Simulation summary

We ran HISS on NbPtZn in P-6m2 and found that its density of states within about 0.2 eV of the Fermi energy is 0.310 states/eV per atom and its average Fermi velocity is 7.156 10⁵ m/s.
We ran r2SCAN meta-GGA on YScCdAg in F4̄3m and found that its density of states within about 0.2 eV of the Fermi energy is 0.759 states/eV per atom, its average Fermi velocity is 4.400 10⁵ m/s, its orientationally averaged unscreened plasma frequency is 4.542 eV and its orientation-averaged ρλ product is 12.25 10⁻¹⁶ Ω m².
We ran r2SCAN-L on PdSe₂F in C222₁ and found that its density of states within about 0.2 eV of the Fermi energy is 0.528 states/eV per atom.
We ran HSE12s on ZrS in P4/nmm (-1.6% (110) biaxial strain) and found that its density of states within about 0.2 eV of the Fermi energy is 0.528 states/eV per atom.
When Sc₂HfSnC in P4/mmm is calculated with HSE06 hybrid DFT, the density of states within about 0.2 eV of the Fermi energy is 0.421 states/eV per atom.
We ran LDA (VWN) on ordered Hf₀.₇₅Zr₀.₂₅C in Pm3̄m and found that its density of states within about 0.2 eV of the Fermi energy is 0.134 states/eV per atom.
When TiTaInC in P6₃mc is calculated with HSE06 hybrid DFT, the density of states within about 0.2 eV of the Fermi energy is 0.246 states/eV per atom.
When AuCu₃ in P6₃/mmc is calculated with HSEsol, the density of states within about 0.2 eV of the Fermi energy is 0.244 states/eV per atom.
We ran DFT (PBEsol) on TiNb₂Si₂C₅ in P3m1 (in the unit cell of ZrNb₂Si₂C₅) and found that its density of states within about 0.2 eV of the Fermi energy is 0.388 states/eV per atom.
We ran DFT (PBEsol) on CsIrS₂ in R3̄m (remark: doubtful) and found that its density of states within about 0.2 eV of the Fermi energy is 0.528 states/eV per atom.
We ran WC on Sc₂Co₄BCSi₂ in Amm2 and found that its density of states within about 0.2 eV of the Fermi energy is 0.447 states/eV per atom.
We ran r2SCAN meta-GGA on CuCoP in P4/nmm and found that its density of states within about 0.2 eV of the Fermi energy is 0.595 states/eV per atom, its spin polarization P close to the Fermi level is 34.48 % and its largest local magnetic moment (spin contribution) is 0.440 Bohr magnetons.